First-principles data

SF6 adsorption on Si(100)-2×1 with a single H on each atom of every dimer (coverage 0.85 per nm², reacted: split into SF4 (unbound) and 2 × F (on Si), 2 S-F bonds opened) was studied in RPBE-D3//r2SCAN+rVV10 (remark: not checked against measurements; other products may be lower), where its reactive adsorption energy from the gas (negative if exothermic) equals -3.94 eV.
BuSH adsorbed on bare Rh(111) (coverage 1.01 per nm², reacted: split into C4H9S (on Rh) and H (on Rh), 1 S-H bond opened) was studied in rev-vdW-DF2 (remark: the same calculation in r2SCAN+rVV10 missed its lab check; other products may be lower), where its reactive adsorption energy from the gas (negative if exothermic) equals -2.78 eV.
Within r2SCAN+rVV10, AlEt3 adsorbed on bare CoSi2(111), ending in a Si-Co-Si trilayer (coverage 0.91 per nm², reacted: split into AlC2H5 (on Co and Si) and 2 × C2H5 (on Si), 2 Al-C bonds opened) (remark: not checked against measurements; counts from the monomer, though the vapour can be largely dimers; other products may be lower) is found to have a reactive adsorption energy from the gas (negative if exothermic) of -3.79 eV.
Ru(0001) with adsorbed PCl3 and no other surface species or termination layer (coverage 0.99 per nm², reacted: split into P (on Ru) and 3 × Cl (on Ru), 3 P-Cl bonds opened) was studied in r2SCAN+rVV10 (remark: this method missed its lab check; other products may be lower), where its reactive adsorption energy from the gas (negative if exothermic) equals -7.59 eV.
Within HSE06-D3//r2SCAN+rVV10, 1,3-dimethylimidazol-2-ylidene adsorbed on bare Cu2O(111) (coverage 0.81 per nm², reacted: C5H8N2O (with O from the surface, unbound)) (remark: other products may be lower) is found to have a reactive adsorption energy from the gas (negative if exothermic) of -2.80 eV.
Within HSE06-D3//r2SCAN+rVV10, HCOOH on unpassivated MgO(100) (coverage 0.71 per nm², reacted: split into CHO2 (on Mg) and H (on O), 1 O-H bond opened) (remark: other products may be lower) is found to have a reactive adsorption energy from the gas (negative if exothermic) of -1.67 eV.
ClF3 adsorbed on the clean m-ZrO2(-111) surface (coverage 0.75 per nm², reacted: split into FCl (on O and Zr) and 2 × F (on Zr), 2 Cl-F bonds opened) was studied in RPBE-D3//r2SCAN+rVV10 (remark: not checked against measurements; other products may be lower), where its reactive adsorption energy from the gas (negative if exothermic) equals -3.48 eV.
C2H4 on Cl-terminated Si0.5Ge0.5(100)-(2×1), with one Cl per dimer atom (coverage 0.82 per nm², reacted: 1 of its C on 1 Ge, 1 of its C on 1 Si, inserted into a surface bond, and in the surface 1 Ge-Si bond opened) was studied in r2SCAN+rVV10 (remark: not checked against measurements; one random arrangement of the alloy; other products may be lower), where its reactive adsorption energy from the gas (negative if exothermic) equals -0.75 eV.